## hafnium disilicide in #63, free-standing 0.41 nm diameter [001] nanowire, 3-atom HfSi₂ repeat unit
PBEsol on rescaled r2SCAN geometries results
remark: this method missed its lab check on elements' work functions; counted from a Fermi level inside its gap
work function: 4.14 eV

## amorphous mixed oxide of indium, gallium and zinc in the atomic proportions 2:3:1, Ga atom (bonded to 4 O; 3.43 Å from the defect) at an O vacancy holding two H (charge +2; as one H on metal and a hydroxyl; the missing O was bonded to 1 In, 2 Ga and 1 Zn; nearest metals Ga at 1.8 Å, Ga at 2.3 Å, In at 2.4 Å, Zn at 2.8 Å and Ga at 3.4 Å)
HSE06 on r2SCAN geometries results
remark: such values missed their lab check; a learned potential made the glass
⁷¹Ga QCC (C_Q): -13.5 MHz

## monoclinic gallium oxide, C_O center, charge -1, spin 1/2, on the O site with 3 Ga at a mean 1.87 Å, about Cs symmetry, nucleus: O with 3 Ga at 1.84 to 1.96 Å, 2.99 Å from the atom with the most spin
r2SCAN on HSE06 geometries results
remark: in a test radical the isotropic part was over 25% off the all-electron value
Fermi contact hyperfine coupling a_iso of ¹⁷O: -15.2 MHz
anisotropic part b of the ¹⁷O hyperfine interaction (A∥ = a_iso + 2b): -4.73 MHz

## hafnium nitride in #225, vacancy-assisted Cr migration, occupying the Hf lattice site, associated with a missing Hf atom
RPBE on r2SCAN geometries results
remark: not checked against measurements; activation energies built on it missed their lab check
Em (3D): 3.12 eV
E_saddle,max (solute hops) − E_min (solute–vacancy pair): 1.48 eV

## ZB gallium arsenide, Sn_Ga-Vac_As, spin magnetic moments of 0 and 1 μB in charge states 0 and -1, respectively
DFT-HSE06 results
remark: the same atoms are lower as another defect; such barriers missed their lab check, and real ones can be far lower
ΔEb for electron capture, q = 0 (classical, from potential energy curves along the configuration coordinate): 0.02 eV
Marcus barrier height for electron trapping at the defect with charge 0: 0.01 eV

## MoC in P-6m2, Fe migration by the vacancy mechanism, on C's site, paired with a vacancy of C
DFT-r2SCAN results
net Bader charge of the Fe atom in the transition state: -0.42 e
local magnetic moment on Fe in the transition state: 0.99 μB
saddle-point relaxation volume: 9.7 Å3
d_min(Fe-C) at the TS: 2.09 Å
d_min(Fe-Mo) at the TS: 2.22 Å

## fluorinated rutile SnO2(110), with 4.7 terminal F and 4.7 bridging F per nm², recoil ejection of O from the surface, O atom 2.02 Å below the topmost atom, with 3 O-Sn bonds to the surface, 9.171 eV recoil along the outward surface normal, 1.29 nm² cell, 0 K, single trajectory
r2SCAN molecular dynamics results
kinetic energy of O along the surface normal at t = 5.19 fs: 8.45 eV
kinetic energy of O along the surface normal at t = 10.84 fs: 6.04 eV
kinetic energy of O along the surface normal at t = 16.76 fs: 3.06 eV
kinetic energy of O along the surface normal at t = 27.05 fs: 1.55 eV
kinetic energy of O along the surface normal at t = 40.04 fs: 1.01 eV
kinetic energy of O along the surface normal at t = 54.34 fs: 0.96 eV

## Os2Al3 in I4/mmm, free-standing 2.83 nm thick (001) film, 20 atomic layers, both faces Al-terminated and cut 1.26 Å above the next Os layer, 300 K, current along [010]
RPBE on rescaled r2SCAN geometries results
remark: not checked against measurements
ballistic conductance normalised to width: 19.2 G₀/nm
specific ballistic conductance Gb/A: 0.518 ×10¹⁵ S/m²
Sharvin conductance per unit area relative to the bulk value: 0.965
conductivity normalised by its bulk value at the same constant τ: 1.01